Simulation summary

| formula | symmetry | system | functional | remark | result |
|---|---|---|---|---|---|
| Al$_{2}$Cu | P-3m1 | Sn$_\text{Al}$, 1 out of 18 | optB88-vdW | - | DOS within ~0.4 eV of E$_{F}$ 0.259 states/eV per atom |
| Sn$_{3}$ZnO$_{4}$ | Amm2 | sheet, 1-layer slab | PBE+D3(BJ) | - | energy of cleavage 0.43 J/m² |
| Ru$_{2}$PtNi | C2/m | - | DFT-PBE | - | atomic volume 13.6 Å³/atom |
| ordered Mg$_{0.5}$Zn$_{0.5}$O | Cmmm | - | SevenNet-l3i5 (machine-learned potential) | - | atomic volume 12.9 Å³/atom |
| gallium phosphate(100) surface | I-4 | thickness t = 7.4 Å | WC | doubtful: it includes the strain energy of another functional's geometry | surface energy per unit area 0.86 J/m² |
| 2H-silver indium oxide | P6$_{3}$/mmc | Ge$_\text{In}$, 1 out of 8 | DFT-PBE | - | ΔE$_{sub}$ 0.40 eV |
| L12 Ni3Fe | Pm-3m | (111) surface, 6.0 Å film | EAM (force field) | - | surface energy per unit area 1.66 J/m² |
| In$_{2}$Al$_{5}$PAs$_{6}$ | Cm | - | PET-OMAD-S (machine-learned potential) | - | heat of formation -0.37 eV per atom |
| Co$_{2}$FeSi(110) surface | Fm-3m | thickness t = 7.9 Å | DFT-PBE | - | mean nearest-neighbour distance 2.385 Å; film thickness measured between the outermost atomic centers 6.044 Å; smallest interatomic separation 2.338 Å |
| TiNbO4 | Pnc2 | (010) surface, 9.3 Å film | DFT-PBEsol | - | mean nearest-neighbour distance 1.864 Å; film thickness measured between the outermost atomic centers 9.146 Å; smallest interatomic separation 1.794 Å |
| TiWGe$_{2}$Si$_{2}$(110) surface | F222 | thickness t = 6.2 Å | DFT (LDA) | - | DOS within ~0.2 eV of E$_{F}$ 0.577 states/eV per atom |
| ordered Hf$_{0.5}$Zr$_{0.5}$Sn$_{0.5}$Ge$_{0.5}$O$_{4}$ | Pm | - | SevenNet-l3i5 (machine-learned potential) | - | heat of formation -2.49 eV per atom |
| ordered Sn$_{0.25}$Si$_{0.75}$ | P2$_{1}$/m | - | RPBE | - | DOS within ~0.4 eV of E$_{F}$ 0.186 states/eV per atom |
| manganese selenide(001) surface | Fm-3m | thickness t = 5.2 Å | DFT-PBE | not the ground state | DOS within ~0.2 eV of E$_{F}$ 0.391 states/eV per atom; spin polarization near E$_{F}$ -35.39 %; highest spin moment of any atom 4.489 μB |
| potassium phosphide(0001) surface | P6$_{3}$/mmc | thickness t = 19.4 Å | RPBE | doubtful: it includes the strain energy of another functional's geometry | surface energy per unit area 0.07 J/m² |
| ordered W$_{0.75}$Mo$_{0.25}$Se$_{1.25}$S$_{0.25}$Te$_{0.5}$ | Pm | - | PBE+D3(BJ) | - | directional harmonic mean hole mass ⟨1/m$_{h}$*⟩⁻¹ 0.992 mₑ; E$_{mix}$ (ref. W$_{3}$MoS$_{6}$Te$_{2}$ and W$_{3}$MoSe$_{6}$Te$_{2}$, both Pm) 5.647 meV per atom |
| Sn2S3Te | P3m1 | neutral Sn-on-S antisite (site 2 of 3), 24-atom cell | rev-vdW-DF2 | - | DOS within ~0.4 eV of E$_{F}$ 0.405 states/eV per atom |
| ordered In$_{0.4}$Ga$_{0.2}$Al$_{0.4}$P | R3m | - | r²SCAN+rVV10 | - | theoretical band gap 1.51 eV |
| MgZnSi2O6 | Cm | - | DFT-PBEsol | - | volumetric mass density 3.941 g/cc; mean nearest-neighbour distance 1.706 Å; lattice parameter a 12.73 Å; b 2.898 Å; c lattice constant 5.608 Å; ∠(a, c) of the conventional cell 100.0 degrees |
| La2AgCuSi2 | P-6m2 | - | MACE-MPA-0 (machine-learned potential) | - | lowest Γ-point phonon frequency excluding acoustic modes (imaginary reported as negative) 66.05 cm^-1 |
| ordered In$_{0.5}$Ga$_{0.5}$As$_{0.5}$P$_{0.5}$ | Pmn2$_{1}$ | - | DFT-PBEsol | - | volumetric mass density 5.031 g/cc; mean nearest-neighbour distance 2.423 Å; lattice parameter a 4.080 Å; b 8.153 Å; c lattice constant 5.764 Å; average bond length from P to its 4 closest atoms 2.490 Å |
| 1T-tantalum disulfide | - | sheet, 1-layer slab | PBE+D3(BJ) | - | DOS within ~0.2 eV of E$_{F}$ 0.492 states/eV per atom |
| RuIr$_{3}$Si$_{8}$ | Cmmm | - | PW91 | - | DOS within ~0.4 eV of E$_{F}$ 0.445 states/eV per atom |
| ordered GeS$_{0.5}$Se$_{0.25}$Te$_{0.25}$ | Pm | - | rev-vdW-DF2 | doubtful: the gap is so narrow that the bands may be inverted | directional harmonic mean hole mass ⟨1/m$_{h}$*⟩⁻¹ 0.208 mₑ |
| calcium bromide | - | sheet | DFT-HSE06 | - | theoretical max. energy gap near E$_{F}$ 6.459 eV; theoretical energy separation between the highest filled and lowest empty states 6.459 eV |
| ordered PbZr$_{0.5}$Ti$_{0.5}$O$_{3}$ | Pmm2 | - | MACE-MPA-0+D3(BJ) (machine-learned potential) | - | heat of formation -2.57 eV per atom |
| orthorhombic osmium diboride | Pmmn | V$_\text{Os}$[0], supercell size: 24 atoms | DFT-PBE | - | DOS within ~0.4 eV of E$_{F}$ 0.244 states/eV per atom |
| Zr2Nb3Si2N3 | Cm | - | DFT-PBEsol | - | average bond length from Si to its 6 closest atoms 2.657 Å |
| Bi$_{3}$SbTe$_{6}$ | Cm | sheet, 1-layer slab | PBE+D3(BJ) | - | theoretical band gap 0.93 eV |
| SnPtS2Se2 | P2/m | neutral Pt-on-Se antisite, 24-atom cell | HSE06@PBE | - | theoretical max. energy gap near E$_{F}$ 1.312 eV; theoretical energy separation between the highest filled and lowest empty states 1.312 eV |
| InGaMgO$_{4}$ | R3m | N$_\text{O}$ (next to 3 In and 1 Mg), 25% N substitution | PBE+rVV10L | - | total spin moment per cell 1 μB; highest spin moment of any atom 0.610 μB |
| ordered YSc$_{2}$Al$_{0.5}$In$_{0.5}$N$_{4}$ | P-1 | - | DFT-PBE | - | directional harmonic mean hole mass ⟨1/m$_{h}$*⟩⁻¹ 0.474 mₑ; E$_{mix}$ (ref. YSc$_{2}$InN$_{4}$ and YSc$_{2}$AlN$_{4}$, both C2/m) 8.872 meV per atom |